Calculated properties

We ran DD-PBE0 on HSE06 geometries on S on C's site next to a vacancy of C in 4H-SiC [P63mc] (4H polytype, charge +1, spin 1/2, on the hexagonal site of C and the quasi-cubic site of C, about Cs symmetry, nucleus: C with 4 Si at 1.87 to 1.90 Å, 1.88 Å from the atom with the most spin, mean of 2 alike) and found that its isotropic ¹³C hyperfine coupling constant is 22.5 MHz, its b(¹³C) (where A∥ = a + 2b) is 7.37 MHz and its site spin magnetisation (Voronoi-cell integration) is 0.069 electrons.